DFT results

Calculations on the (110) surface of Ti3MoPt (space group Cmcm) (8.5 Å film) with DFT (PBEsol) yield a work function of 4.0 eV.

Calculations on Y2La2Ge2O (space group I4/mmm, tetragonal) with HSE12 (remark: doubtful: the average over energy may be far from the value at the Fermi level itself, and can even change the other way) yield a mean density of states in a window of roughly ±0.4 eV centred on E_F of 0.593 states/eV per atom.

With mBEEF, we obtain for Pd substituting for Ru in Sr2RuNbO6 (space group Fm-3m) (1 in 4) (remark: doubtful: a missing or small moment may come from starting with too little spin, or none) a spin polarisation of the electronic states near the Fermi level of -62.23 %, a net spin magnetisation per cell of 2.864 μB and a maximum spin magnetic moment on a single atom of 0.776 μB.

Calculations on a sheet of ScAgP2Se6 (space group P-31c) (3 layers) with HISS (remark: doubtful: the cell may not be fully relaxed) yield a calculated bandgap energy of 3.0 eV.

With HSE06 hybrid DFT, we obtain for intermetallic Ca2Pd2In (space group C2/c, monoclinic) a calculated bandgap energy of 0.0 eV.

Calculations on ordered CdS0.75Te0.25 (space group Cm, monoclinic) with DFT (PBEsol) (remark: without LO-TO splitting) yield a maximum zone-center phonon frequency (no LO-TO splitting) of 278 1/cm.

Calculations on the intermetallic Ta2Nb5 (110) surface (space group I4/mmm, tetragonal) (11.6 Å film) with DFT (PBEsol) yield a surface energy of 2.4 J m-2.

With optB88-vdW, we obtain for the yttrium scandium aluminum nitride YSc4AlN6 (space group Pm, monoclinic) a calculated widest band gap in the vicinity of the Fermi level of 0.281 eV and a calculated E_LUMO − E_HOMO of 0.281 eV.

Calculations on the barium tin oxide Ba3Sn2O7 (space group P2/m, monoclinic) with HSE12 yield a calculated widest band gap in the vicinity of the Fermi level of 4.040 eV and a calculated E_LUMO − E_HOMO of 4.040 eV.

With r2SCAN meta-GGA, we obtain for the point defect Pt_Cu in intermetallic Pd3CuGa2 (space group P4/mmm, tetragonal) (1 in 4) a cell length a of 3.165 Å, a c lattice constant of 8.521 Å, a mean distance between the dopant and its 10 nearest neighbours of 2.723 Å and an atomic volume change ΔΩ/Ω_0 of 1.536 %.

Calculations on a (0001) slab of thulium hydride TmH3 (space group P6_3/mmc, hexagonal) (12.8 Å film) with HSE06 hybrid DFT yield a net magnetic moment μ of 0.5 μB per atom.

Calculations on the point defect W_Ti in titanium iron carbide TiFe3C (space group Pm-3m, cubic) (1 in 8) with vdW-DF-cx (remark: doubtful: it includes the strain energy of another functional's geometry) yield a substitution energy of 1.5 eV.

With r2SCAN meta-GGA, we obtain for Zr substituting for Ti in Ti3IrPdIn3 (space group P-6) (1 in 9) a mean density of states in a window of roughly ±0.4 eV centred on E_F of 0.616 states/eV per atom.

With HSE06 hybrid DFT, we obtain for a (100) thin film of lanthanum nickel tin phosphide LaNi2SnP (about 11 Å thick (on the ordered crystal's own axes)) a work function of 3.8 eV.

Calculations on a neutral Ca vacancy in SrCaAuAl (space group Amm2) (24-atom cell, from the pure elements) with HSE06 hybrid DFT (remark: doubtful: it includes the strain energy of another functional's geometry) yield an E_f of 1.7 eV.

Calculations on a neutral Nb vacancy in Mg4ZrNb3N8 (space group R-3m) (32-atom cell) with mBEEF yield a mean density of states in a window of roughly ±0.4 eV centred on E_F of 0.156 states/eV per atom.

Calculations on the intermetallic YbPb (110) surface (space group P4/mmm, tetragonal) (5.0 Å film) with DFT (PBEsol) yield a surface energy of 0.7 J m-2.

With r2SCAN meta-GGA, we obtain for the cesium nickel telluride Cs2Ni3Te4 (space group Fmmm, orthorhombic) (remark: doubtful) a direction-averaged hole mass m_h (harmonic mean) of 0.796 m_0.

With r2SCAN meta-GGA, we obtain for FePdSb4 (space group P21/c) a cell length a of 6.320 Å, a b of 6.423 Å, a c lattice constant of 6.474 Å, a density of 8.237 g/cc, an average nearest-neighbor distance of 2.537 Å and a β angle of the conventional unit cell of 95.03 °.

Calculations on the point defect V_Mo^{0} in intermetallic TaW2Mo (space group Imm2, orthorhombic) (36-atom cell, from the pure elements) with HSE06 hybrid DFT (remark: doubtful: it includes the strain energy of another functional's geometry) yield an E_f of 4.8 eV.

With HISS, we obtain for the sodium aluminum selenide NaAlSe2 (space group C2/m, monoclinic) an electron band mass of 0.30 m_0.

With r2SCAN meta-GGA, we obtain for the nickel tantalum oxide NiTaO4 (space group I4_1md, tetragonal) a maximum spin magnetic moment on a single atom of 0.992 μB.

Calculations on Y2TaNb3Ge4 (space group C222) with SOGGA (remark: doubtful: it includes the strain energy of another functional's geometry) yield a ΔE_f of -0.7 eV atom⁻¹.

Calculations on the point defect Co_Ni in intermetallic NiAl3 (space group Pmmm, orthorhombic) (1 in 8) with r2SCAN meta-GGA yield a mean density of states in a window of roughly ±0.4 eV centred on E_F of 0.406 states/eV per atom.

Calculations on Sn2Ge8S2Te7Se (space group Pm, monoclinic) with PET-OMat-S (machine-learned potential) yield a ΔE_f of -0.2 eV atom⁻¹.

With optPBE-vdW, we obtain for the point defect W_Hf (13-fold site) in hafnium telluride Hf5Te4 (space group I4/m, tetragonal) (1 in 15) a mean density of states in a window of roughly ±0.4 eV centred on E_F of 0.532 states/eV per atom.

With HSE06 hybrid DFT, we obtain for the point defect Y_Sr in intermetallic Sr2Ca2Au (space group C2/m, monoclinic) (1 in 12) (remark: doubtful: the cells may differ in a second way, such as a distortion that only some of them made, so their differences needn't come from the stated change) a mean density of states in a window of roughly ±0.4 eV centred on E_F of 0.857 states/eV per atom.

With r2SCAN meta-GGA, we obtain for the intermetallic SrPtAl2 (10-10) surface (space group R-3m, rhombohedral) (9.9 Å film) a mean density of states in a window of roughly ±0.2 eV centred on E_F of 0.516 states/eV per atom.

Calculations on the point defect Ta_Ti in hafnium niobium titanium carbide Hf2Nb2TiC5 (space group R3m, rhombohedral) (1 in 4) with r2SCAN meta-GGA yield a cell length a of 3.196 Å, a c lattice constant of 39.16 Å, a mean distance between the dopant and its 6 nearest neighbours of 2.226 Å and an atomic volume change ΔΩ/Ω_0 of 0.377 %.

With r²SCAN+SOC, we obtain for the intermetallic Pd3InSn2 (110) surface (space group Cmcm, orthorhombic) (12.2 Å film) a work function of 4.4 eV.

With HSE03, we obtain for the point defect Li_Cu (next to 4 Cu, 4 Mg and 4 Pd) in intermetallic Mg2Pd3Cu3 (space group Pmmm, orthorhombic) (1 in 12) a mean density of states in a window of roughly ±0.4 eV centred on E_F of 0.197 states/eV per atom.

Calculations on Zr2TiVC4 (space group R3m) with HSE06 hybrid DFT yield a calculated bandgap energy of 0.0 eV.